Within r²SCAN+rVV10, C2/c Y2MoO6(010)/Fm-3m CaF2(110), lattice match 2 is found to have a work of separation of 1.04 J/m², a shortest distance across of 2.17 Å and an interface dipole of 2.04 eV. Within r²SCAN+rVV10, F-43m ScPdSb(110) on F-43m GaAs(110) is found to have a work of separation of 1.22 J/m², a shortest distance across of 2.48 Å and an interface dipole of -0.388 eV. Cmcm MgTi2O5(110)/Pnma SrCO3(101) was studied in r²SCAN+rVV10, where its work of separation equals 0.773 J/m², its shortest distance across equals 1.99 Å and its interface dipole equals 0.199 eV. Within r²SCAN+rVV10, P63/mmc SrAgP(10-14)/P42/mnm TiO2(100), lattice match 3 is found to have a work of separation of 0.761 J/m², a shortest distance across of 2.13 Å and an interface dipole of -2.10 eV. R-3m Ba3V2O8(01-12)/P42/mnm SnO2(100) was studied in r²SCAN+rVV10, where its work of separation equals 1.02 J/m², its shortest distance across equals 2.02 Å and its interface dipole equals -1.51 eV. Within r²SCAN+rVV10, P4/mmm TiAlN2(001) [rock salt (100)]/Fm-3m Mg2Ge(110) (remark: this method failed a lab check: work of separation) is found to have a work of separation of 1.20 J/m². Within r²SCAN+rVV10, Fm-3m Li2S(111)/I41/amd ZrSiO4(100) is found to have a work of separation of 0.538 J/m², a shortest distance across of 1.97 Å and an interface dipole of -1.50 eV. Ia-3 La2O3(110)/Fd-3m MgAl2O4(110) was studied in r²SCAN+rVV10, where its work of separation equals 1.36 J/m², its shortest distance across equals 1.79 Å and its interface dipole equals -1.74 eV.